First-principles data

Cu$_{2}$TiO$_{3}$ (No. 12) was studied in HSE06 hybrid DFT, where its formation energy equals -1.80 eV/atom.
NaEuPO$_{4}$ (No. 156) was studied in r2SCAN+rVV10, where its formation energy equals -2.85 eV/atom.